DFT results

crystal	symmetry	case	observed	functional	result
SrI₂ (strontium diiodide)	P6₃/m	-	SrI2 (Pbca): density = 4549 kg/m³ (298 K), cohesive energy = 224.2 kcal/mol	r²SCAN+rVV10	ρ 3.81 g/cm³; ΔE vs. competing phases 36 meV/atom; cohesive energy per atom 3.52 eV atom⁻¹
Sr₂Sm₂Zr₃F₂₂	C2/m	-	-	PBE0	ρ 3.31 g/cm³; ΔE vs. competing phases 28 meV/atom
Rb₂BaMo₂O₈	R3̄m	-	-	r2SCAN	ρ 4.41 g/cm³; ΔE vs. competing phases -7 meV/atom; cohesive energy per atom 5.39 eV atom⁻¹
VMoO3	R3c	-	-	r²SCAN+U+rVV10	ρ 5.90 g/cm³; ΔE vs. competing phases 14 meV/atom
Mn₃Rh₄Bi	R3̄m	-	-	r²SCAN+rVV10	ρ 10.85 g/cm³; ΔE vs. competing phases -11 meV/atom; cohesive energy per atom 4.90 eV atom⁻¹; density of states at the Fermi energy 0.20 per eV per atom
YRh₃	P6₃/mmc	-	-	r2SCAN	ρ 9.65 g/cm³; ΔE vs. competing phases -18 meV/atom; cohesive energy per atom 5.71 eV atom⁻¹; density of states at the Fermi energy 0.81 per eV per atom
NaScSi₂O₆	Pbcn	-	-	r2SCAN	ρ 3.20 g/cm³; ΔE vs. competing phases 10 meV/atom; cohesive energy per atom 6.30 eV atom⁻¹
Fe₄ZrN₅	I4̄	ISPIN = 1	-	r2SCAN	ρ 6.26 g/cm³; cohesive energy per atom 5.09 eV atom⁻¹; density of states at the Fermi energy 0.602 per eV per atom
BaIr₂B₂C	I4/mmm	-	-	r2SCAN	ρ 11.19 g/cm³; ΔE vs. competing phases 297 meV/atom; cohesive energy per atom 6.25 eV atom⁻¹; density of states at the Fermi energy 0.63 per eV per atom
half-Heusler TiPtSn	-	-	-	r2SCAN	ρ 10.14 g/cm³; ΔE vs. competing phases -259 meV/atom; cohesive energy per atom 5.48 eV atom⁻¹
K₂LiLuBi₂	P4̄m2	-	-	r²SCAN+rVV10	ρ 5.51 g/cm³; ΔE vs. competing phases -42 meV/atom; cohesive energy per atom 2.92 eV atom⁻¹
FeBe₂	Fd3̄m	-	FeBe2 (P63/mmc): density = 4.632 g/cm³ (X-ray density)	PBE	ρ 4.80 g/cm³; ΔE vs. competing phases 9 meV/atom; cohesive energy per atom 4.39 eV atom⁻¹; density of states at the Fermi energy 0.47 per eV per atom